At the hybrid DFT (HSE06) level, wurtzite AlN (+3% shear strain between [1-100] and [11-20]) shows a mean distance to the nearest neighbour of 1.881 Å, a shortest distance from N to its first shell of neighbours of 1.881 Å and a longest distance from N to its first shell of neighbours of 1.898 Å.

At the DFT (r2SCAN) level, Sr₅BiPO₂ (Cm) (remark: doubtful: two programs disagree under PBEsol) shows a mean distance to the nearest neighbour of 2.615 Å and a mean distance from the Sr site to its first shell of neighbours of 2.593 Å.

At the DFT (r2SCAN) level, a 2D sheet of Al₂SeS (on the lattice of Ga2SeS) shows a mean distance to the nearest neighbour of 2.385 Å, a height between the outermost atoms of 4.748 Å and a mean distance from the Al site to its 4 nearest neighbours of 2.435 Å.

At the hybrid DFT (HSE06) level, V₂CoIrSi₂ (P4̄m2) (+2% uniaxial strain along [110], other dimensions held) shows a mean distance to the nearest neighbour of 2.392 Å, a shortest distance from Co to its first shell of neighbours of 2.354 Å and a longest distance from Co to its first shell of neighbours of 2.374 Å.